Simulation summary

DFT-PBE run on Pt5PdSi3 in C2, Co-for-Pd substitution (Co_Pd), 1/4 substitution finished: average DOS within approximately ±0.4 eV of the Fermi level = 0.320 states/eV per atom